crystal & space group & system & theory & remark & result \\
\hline
Pd2HfLa & No. 123 & - & GGA-PBEsol & - & bulk modulus 108 GPa \\
SrY2O4 (strontium yttrate) & No. 63 & - & GGA-PBEsol & - & mean electron mass 0.71 m_e \\
CrVB2 & No. 38 & pressure: 5 GPa & r2SCAN+rVV10 & - & volume 8 Å³/atom \\
ordered Mg0.5Cd0.5Se & No. 115 & - & PET-OMAD-S+D3(BJ) (machine-learned potential) & - & mean lattice thermal conductivity at 300 K 3.837 W/(m K); lattice thermal conductivity across the c axis at 300 K 3.956 W/(m K); lattice thermal conductivity along the c axis at 300 K 3.599 W/(m K); mean lattice thermal conductivity at 300 K with a single isotope of each element 3.913 W/(m K) \\
Ca2CoPt3 & R-3m & - & r²SCAN & not the ground state & density of states within about 0.2 eV of the Fermi level 0.485 states/eV per atom; spin polarisation near the Fermi level -1.56 %; largest spin moment on one atom 1.935 μB \\
ZrSn3S7Se & P3m1 & - & DD-RSH-CAM & - & calculated smallest direct gap 2.266 eV \\
PtRh4 & No. 87 & with the lattice vectors of Rh4Ni & MACE-MPA-0 (machine-learned potential) & without LO-TO splitting & top optical phonon 226 cm-1 \\
Heusler InPd2Mg & - & - & rVV10 & - & energy of formation -0.6 eV/atom \\
chalcopyrite magnesium germanium diarsenide & - & pressure: 4.5 GPa & HSE & - & lattice constant a 5.863 Å; lattice constant c 10.77 Å; density 4.426 g/cm³; mean distance to the nearest neighbour 2.433 Å; shortest distance from Mg to its first shell of neighbours 2.557 Å; longest distance from Mg to its first shell of neighbours 2.557 Å \\
SnMg4Se5 & No. 71 & - & r²SCAN & - & calculated band gap 0.8 eV \\
Cd4HgS5 & I-4m2 & - & Stillinger-Weber (force field) & - & elastic constant C44 42.43 GPa; Poisson's ratio (Hill average) 0.249; longitudinal speed of sound in a polycrystal 4.566 km/s; transverse speed of sound in a polycrystal 2.640 km/s; elastic Debye temperature 298.8 K \\
TaLaBa2O6 & No. 87 & - & r²SCAN & - & lowest optical phonon at the zone centre (negative if imaginary) -43.82 cm⁻¹ \\
Ga2AuPt3Mg4 & No. 5 & (001) biaxial strain, ε = +1% & r²SCAN & without LO-TO splitting & top optical phonon 283 cm-1 \\
PbCdAg2S2Se2 & No. 42 & - & v2-sregTM & - & density of states within about 0.2 eV of the Fermi level 0.111 states/eV per atom \\
Ga3ZnLu & No. 107 & with the lattice vectors of LaZnGa3 & r²SCAN & - & density of states within about 0.2 eV of the Fermi level 0.268 states/eV per atom; Drude plasma energy (mean over directions) 4.897 eV; Drude plasma energy (in the basal plane) 5.382 eV; resistivity times mean free path, ρλ (mean over directions) 18.91 10⁻¹⁶ Ω m²; resistivity times mean free path, ρλ (in the basal plane) 16.68 10⁻¹⁶ Ω m²; resistivity times mean free path, ρλ (along c) 25.80 10⁻¹⁶ Ω m² \\
Ba2Ga3Si3In2 & C2 & - & PET-OMat-S (machine-learned potential) & - & bulk modulus 45 GPa \\
D022 tantalum trialuminide & - & - & HISS & - & density of states within about 0.4 eV of the Fermi level 0.110 states/eV per atom; highest zone-centre vibration of the computed cell 373.8 cm⁻¹ \\
InAg5F8 & No. 82 & - & r²SCAN & without LO-TO splitting & top optical phonon 419 cm-1 \\
ordered Rb0.75K0.25I & No. 65 & - & EV93 & - & calculated band gap 4.6 eV \\
FeB-type titanium monosilicide & - & (001) biaxial strain, ε = -1% & BEEF-vdW & - & volume 15 Å³/atom \\
MoTiS4 & No. 6 & - & HSE06+D3(BJ) & - & volume 17 Å³/atom \\
SnSrK2Te4 & No. 121 & uniaxial strain ∥ [100]: +0.75% & r²SCAN & - & static permittivity 10 \\
LiHSe & Cc & -0.8% uniaxial strain along [001] & PET-OMat-S (machine-learned potential) & without LO-TO splitting & top optical phonon 2295 cm-1 \\
BiLaNa2Te4 & No. 10 & - & OFR2 & - & mean electron mass 0.26 m_e \\